crystal & space group & case & method & remark & result & measured \\
\hline
cubic Ba$_{2}$BiO$_{6}$Sb & - & element: O, temperature: 1200, vacancies: 2 & PET-MAD, by classical dynamics & an upper limit & log10 of the O tracer diffusion coefficient (or its upper bound) at 1200 K with 2% O vacancies, from MD with a universal interatomic potential -6.64 cm²/s; base-10 logarithm of the oxygen ion conductivity (or its upper limit) at 1200 K with 2% vacancies on the oxygen sublattice from molecular dynamics using a universal machine-learning potential -1.77 S/cm & - \\
Th2PtSn2Ge & Imm2 & (112) surface & r2SCAN+rVV10 & perhaps lowered by a distortion & surface formation energy 0.8 J m⁻² & - \\
GdPbPt & P$\bar{6}$2m & (0001) facet & RPBE & - & carbon adsorption energy calculated with the RPBE functional 2.19 eV; E$_{ads}$ of CH$_{3}$ (RPBE) 0.19 eV; RPBE ΔΔE_ads (C − CH$_{3}$) 2.00 eV & - \\
Al$_{2}$IrLi & Fm$\bar{3}$m & (111) facet, another termination & PBE & - & surface formation energy 1.2 J m⁻² & - \\
FeO$_{6}$Sr$_{2}$Ti & Fm$\bar{3}$m & - & r2SCAN+U & - & ρ$_{calc}$ 5.31 g/cc; energy relative to competing phases 36 meV/atom; DOS at E$_{F}$ 0.13 per eV per atom & - \\
Pb$_{3}$Pt & P6$_{3}$/mcm & (10$\bar{1}$0) facet & RPBE & - & dissociative adsorption barrier of gas-phase H$_{2}$S (RPBE) 0.57 eV; E$_{TS}$ for H$_{2}$S dissociation in RPBE 0.57 eV; DFT-RPBE energy of side-by-side H$_{2}$S dissociation products 0.03 eV & - \\
F$_{6}$Li$_{2}$Zr & P$\bar{3}$1m & - & r²SCAN & - & ρ$_{calc}$ 3.69 g/cc; energy relative to competing phases -10 meV/atom; cohesive energy E$_{c}$ 5.26 eV/atom & - \\
Pd6P & P4/mmm & (111) surface & r²SCAN & - & surface formation energy 1.5 J m⁻² & - \\
B$_{2}$O$_{4}$Zn & I$\bar{4}$ & - & r²SCAN & - & V/N 8 A^3/atom & - \\
Ca5Pd2Pb & I4/mcm & - & r²SCAN & - & formation energy -0.7 eV/atom & - \\
CuGe$_{3}$Nd$_{2}$Rh$_{2}$ & Amm2 & - & r²SCAN & - & formation energy -0.9 eV/atom & - \\
InCl & P63/mmc & - & r2SCAN+rVV10 & - & formation energy -0.8 eV/atom & InCl (P213): formation enthalpy -186 kJ/mol (298 K) \\
Cs$_{2}$NbTe$_{8}$Zr$_{11}$ & Pmma & (010) facet & r²SCAN & - & surface formation energy 0.2 J m⁻² & - \\
anion-first Ga$_{3}$InPAs$_{3}$/Ga$_{2}$AsSb interface with Ga$_{2}$AsSb under −1% strain & - & - & VASP (LAK) & positive if it keeps its carrier in the second material & ΔE$_{v}$ 0.484 eV; conduction band offset (CBO) 0.0222 eV & - \\
Cl$_{6}$Cs$_{2}$Ge & Fm$\bar{3}$m & (111) facet & band alignment (HSE06, as a correction to r2SCAN+rVV10) & - & minimum band offset relative to GaAs (HSE06) -0.11 eV; barrier height for electron injection from GaAs (HSE06) -0.11 eV; HSE06 hole injection barrier from GaAs 2.13 eV & - \\
In$_{6}$Mg$_{3}$O$_{16}$Sn$_{2}$ & R$\bar{3}$m & - & a learned potential, on a structure that the potential relaxed and DFT didn't & - & V$_{MLIP}$ (MLIP-relaxed geometry, not DFT-relaxed) 13.06 A^3/atom; MLIP formation energy (MLIP-relaxed structure, no DFT relaxation) -2.044 eV/atom; ΔE$_{MLIP}$ vs. competing phases (MLIP-relaxed, not DFT-relaxed) 163 meV/atom & - \\
BaRu$_{4}$Sc$_{5}$ & P4/nmm & - & r²SCAN & - & theoretical E$_{gap}$ 0.0 eV & - \\
cubic antiperovskite Ca3GeO & Pm-3m & - & r²SCAN & - & formation energy -1.7 eV/atom & - \\
CaCu5-type SrCu5 & P6/mmm & - & r²SCAN & - & ρ$_{calc}$ 7.16 g/cc; energy relative to competing phases -6 meV/atom; cohesive energy E$_{c}$ 3.59 eV/atom; DOS at E$_{F}$ 0.47 per eV per atom & - \\
KN$_{7}$P$_{4}$ & Pmn2$_{1}$ & (010) facet & r²SCAN & - & ionization energy 6.0 eV & - \\
SrLaCu2O6 & R32 & neutral O vacancy, O-rich & r²SCAN & - & ΔE$_{f}$ 0.2 eV & - \\
BaI$_{4}$Li$_{2}$ & Cccm & - & HSE06 & - & theoretical E$_{gap}$ 4.7 eV & - \\
Cs$_{2}$PdPt$_{2}$S$_{4}$ & Fmmm & - & r²SCAN & - & V/N 27 A^3/atom & - \\
As2TeSe2 & P21/c & - & r2SCAN+rVV10 & - & net magnetization 0.0 Bohr magnetons per atom & - \\